DFT results

At the r2SCAN+rVV10 level, LiSi₃As₃ (P6₃/m) shows a calculated density of 3.12 g/cc, an E_compound − E_competing phases of 29 meV per atom and a crystal binding energy relative to isolated atoms of 3.83 eV/atom.
At the r²SCAN level, NiAs-type MgTe (P63/mmc) shows a calculated density of 4.79 g/cc, an E_compound − E_competing phases of 58 meV per atom and a crystal binding energy relative to isolated atoms of 2.99 eV/atom. When MgTe (phase not stated) is measured, the cohesive energy is 2.86 eV per atom (heats of formation). When MgTe (wurtzite, P63mc) is measured, the density is 3.85 g/cm³.
According to r²SCAN, intermetallic LiRhCdSn (F4̄3m) has a calculated density of 8.47 g/cc, an E_compound − E_competing phases of 6 meV per atom, a crystal binding energy relative to isolated atoms of 3.25 eV/atom and a density of states at the Fermi level of 0.37 per eV per atom.
At the r²SCAN level, sodium tungsten sulfide (Na₄W₅S₂₀) (P1) shows a calculated density of 3.84 g/cc, an E_compound − E_competing phases of 32 meV per atom and a crystal binding energy relative to isolated atoms of 4.29 eV/atom.
According to r²SCAN, ordered Ba₀.₂₅Ca₁.₇₅NBr (R3m) has a calculated density of 3.81 g/cc, an E_compound − E_competing phases of 39 meV per atom and a crystal binding energy relative to isolated atoms of 4.15 eV/atom.
According to r²SCAN, gallium titanium nitride (Ga₂Ti₄N₃) (P3̄m1) has a calculated density of 5.78 g/cc, an E_compound − E_competing phases of 69 meV per atom, a crystal binding energy relative to isolated atoms of 5.71 eV/atom and a density of states at the Fermi level of 0.44 per eV per atom.
At the r2SCAN+rVV10 level, AuInTe2 (I-42d) shows a calculated density of 7.16 g/cc, an E_compound − E_competing phases of 35 meV per atom, a crystal binding energy relative to isolated atoms of 3.08 eV/atom and a density of states at the Fermi level of 0.00 per eV per atom.
At the r²SCAN level, Li31MnO8SeCl15 (P2) shows a calculated density of 2.22 g/cc, an E_compound − E_competing phases of 39 meV per atom and a crystal binding energy relative to isolated atoms of 3.69 eV/atom.
According to r²SCAN, Sc₂ON (P6₃/mmc) has a calculated density of 4.39 g/cc, an E_compound − E_competing phases of 91 meV per atom, a crystal binding energy relative to isolated atoms of 6.60 eV/atom and a density of states at the Fermi level of 0.33 per eV per atom.
At the r2SCAN+rVV10 level, potassium calcium tin fluoride (K₂CaSnF₆) (Pc) shows a calculated density of 3.42 g/cc and a crystal binding energy relative to isolated atoms of 4.45 eV/atom.
At the r²SCAN level, rubidium lutetium titanium oxide (Rb₂Lu₂Ti₃O₁₀) (P2₁/c) shows a calculated density of 6.18 g/cc and a crystal binding energy relative to isolated atoms of 6.36 eV/atom.
At the r2SCAN+rVV10 level, Ga4SbAsP2 (I-4) shows a calculated density of 4.95 g/cc, an E_compound − E_competing phases of 32 meV per atom and a crystal binding energy relative to isolated atoms of 3.52 eV/atom.